Crystal	Symmetry	System	Method	Remark	Result
bare Co(0001)	-	B atom (bonded to 3 Cl, and to 3 Co of the surface) of intact adsorbed BCl3, coverage 1.19 per nm²	RPBE ΔSCF on r²SCAN+rVV10 geometries	not checked against measurements; at best metastable, as a reacted form is lower	XPS chemical shift of B 1s vs. B bonded to 3 Cl in BCl3(g) (adsorbate-free surface work function added) -3.39 eV
BN (boron nitride)	F-43m	defect pair of a C-on-B substitution and a C-on-N substitution (C_B–C_N), charge 0, atom: B with 3 N at 1.57 to 1.58 Å and 1 C at 1.58 Å, 1.6 Å from the defect	HSE06 ΔSCF on r²SCAN geometries	such values missed their lab check, which had only other elements	B 1s core-level shift (CLS) referenced to the ideal bulk crystal -1.17 eV
hydroxylated wurtzite ZnO(0001) with a bridging OH density of 5.6 × 10¹⁴ cm⁻²	-	B atom (bonded to 3 F, and to O of the surface) of intact adsorbed BF3, adsorbed at an areal density of 0.92/nm²	PBEsol ΔSCF on r²SCAN+rVV10 geometries	not checked against measurements; the slab has an unscreened polarization field; a bond of the surface opens	B 1s XPS peak shift in binding energy, referenced to B with 3 bonded F neighbours in BF3 vapour -5.63 eV
bare hexagonal La2O3(0001)	-	B atom (in B2H6; bonded to 4 H, and to La of the surface) of reacted B2H6 (rearranged), coverage 0.83 per nm²	HSE06 ΔSCF on r²SCAN+rVV10 geometries	not checked against measurements; other products may be lower; a little less sure, as it converged slowly	B 1s core-electron binding energy shift (ΔCEBE) relative to B bound to 4 H and B in an isolated B2H6 molecule -3.86 eV
bare MgO(100)	-	B atom (in B2H6; bonded to 3 H, and to O and 2 Mg of the surface) of reacted B2H6 (rearranged), coverage 0.71 per nm²	r²SCAN ΔSCF on r²SCAN+rVV10 geometries	not checked against measurements; other products may be lower	B 1s core-electron binding energy shift (ΔCEBE) relative to B bound to 4 H and B in an isolated B2H6 molecule -1.84 eV; ΔBE_initial-state(B 1s) vs. B bonded to 4 H and B in B2H6(g) -0.21 eV; core-hole screening contribution to the B 1s binding energy shift with respect to B bound to 4 H and another B in gaseous B2H6 -1.63 eV
α-cristobalite SiO2(101) surface with 2.4 OSi(CH3)3 and 2.4 OH groups per nm²	-	B atom (in BH3; bonded to 3 H, and to C and Si of the surface) of reacted BH3 (turned into CH6B (with CH3 from the slab, on Si)), adsorbed at an areal density of 0.61/nm²	r²SCAN ΔSCF on r²SCAN+rVV10 geometries	not checked against measurements; one of several forms of this termination; other products may be lower	B 1s XPS peak shift in binding energy, referenced to B with 3 bonded H neighbours in BH3 vapour -3.75 eV; B 1s initial-state shift vs. B bound to 3 H in BH3(g) -1.15 eV; B 1s BE shift due to final-state effects, referenced to B with 3 bonded H neighbors in BH3 vapor -2.60 eV
amorphous HfO2 bearing 6.7 OH groups per square nanometer	-	B atom (bonded to 3 H, and to O of the surface) of intact adsorbed BH3, adsorbed at an areal density of 0.84/nm²	PBEsol ΔSCF on r²SCAN+rVV10 geometries	not checked against measurements; one small patch, and a learned potential made the glass	B 1s XPS peak shift in binding energy, referenced to B with 3 bonded H neighbours in BH3 vapour -4.04 eV
4H-SiC	P63mc	B on C's site next to vanadium (V, which isn't a vacancy) on Si's site, 4H polytype, charge 0, on the C site with 4 Si at 1.89 Å and the Si site with 4 C at 1.88 to 1.89 Å, atom: B with 1 V at 1.94 Å and 3 Si at 1.95 Å, part of the defect	PBEsol ΔSCF on r²SCAN geometries	such values missed their lab check, which had only other elements	B 1s binding energy minus that of boron substituting for silicon in charge state -1 -2.70 eV
cubic BAs	F-43m	Be on B's site, charge -1, atom: B with 4 As at 2.06 to 2.08 Å, 3.4 Å from the defect	r²SCAN ΔSCF	such values missed their lab check, which had only other elements; one k-point can split like atoms by about 0.3 eV	B 1s core-level shift (CLS) referenced to the ideal bulk crystal -0.44 eV; initial-state term of ΔE_B(B 1s) (defective minus perfect crystal) -0.45 eV; final-state relaxation contribution to the B 1s BE shift from the perfect-lattice value 0.01 eV
gaseous borazine	-	B atom (bonded to H and 2 N; one of 3 alike), in the isolated-molecule limit	all-electron r²SCAN ΔSCF on r²SCAN+rVV10 geometries	-	B 1s XPS peak shift in binding energy, referenced to B with 3 bonded Cl neighbours in BCl3 vapour -3.84 eV
bare GaAs(110)	-	B atom (bonded to 3 Cl, and to As of the surface) of intact adsorbed BCl3, coverage 0.74 per nm²	HSE06 ΔSCF on r²SCAN+rVV10 geometries	not checked against measurements	B 1s XPS peak shift in binding energy, referenced to B with 3 bonded Cl neighbours in BCl3 vapour -3.05 eV
bare Al(111)	-	B atom (in BCl2; bonded to 2 Cl, and to 2 Al of the surface) of the adsorbed product of the step BCl3 → BCl2* + Cl*, coverage 0.91 per nm²	r²SCAN ΔSCF on r²SCAN+rVV10 geometries	not checked against measurements; the product may have lower forms	XPS chemical shift of B 1s vs. B bonded to 3 Cl in BCl3(g) (adsorbate-free surface work function added) -6.41 eV; boron 1s chemical shift (initial-state part, relative to boron bonded to 3 Cl in BCl3 vapour, after adding the work function of the surface without adsorbates) -2.32 eV; final-state (FS) term of the B 1s CLS (ref. B bound to 3 Cl in BCl3 gas, adsorbate-free surface WF added) -4.09 eV